r2SCAN+rVV10 run on monoclinic C2H3BF4LiN in #14 finished: number of electrons in occupied 2p states per B atom = 0.8, centroid of the occupied B 2p PDOS (E_VBM = 0) = -5.04 eV, number of electrons in occupied 2p states per C atom = 3.0, centroid of the occupied C 2p PDOS (E_VBM = 0) = -2.91 eV, number of electrons in occupied 2p states per N atom = 3.6, centroid of the occupied N 2p PDOS (E_VBM = 0) = -1.05 eV
r2SCAN run on Ca7Al13 in P-3m1 finished: number of electrons in occupied 3p states per Al atom = 2.6, occupied Al 3p band center relative to the Fermi level = -2.76 eV